A surface Ge atom (bonded to 3 Ge, and to As of the adsorbate; 0.7 Å below the adsorbate-free surface's top heavy atom) beside intact adsorbed AsH3 on bare Ge(100) p(2×2) surface with tilted dimers (adsorbed at a surface density of 0.78 × 10¹⁴ per cm²) was studied in HSE06 ΔSCF on r2SCAN+rVV10 geometries (remark: its lab check passed, but had no case like this; a 3p hole stands in for the 3d one; at best metastable, as a reacted form is lower), where its Ge 3d5/2 binding energy (referenced to the vacuum level of the adsorbate-free surface, calibrated to one measured line) equals 34.21 eV and its ΔE<sub>B</sub>(Ge 3d5/2) relative to the substrate line equals 0.39 eV.
A surface Ge atom (bonded to H, Si and Ge, and to Ru of the adsorbate; 1.4 Å below the adsorbate-free surface's top heavy atom) beside reacted RuO4 (split into O2Ru (on Ge and Si), O (on Si) and O (on Ge and Si)) on (100) surface of Si<sub>0.5</sub>Ge<sub>0.5</sub> with each dimer capped by OH at silicon and H at germanium, the groups alternating sides along the row (adsorbed at a surface density of 0.82 × 10¹⁴ per cm²) was studied in HSE06 ΔSCF on r2SCAN+rVV10 geometries (remark: its lab check passed, but had no case like this; one random arrangement of the alloy; a 3p hole stands in for the 3d one; other products may be lower), where its Ge 3d5/2 binding energy (referenced to the vacuum level of the adsorbate-free surface, calibrated to one measured line) equals 33.57 eV and its ΔE<sub>B</sub>(Ge 3d5/2) relative to the substrate line equals 0.15 eV.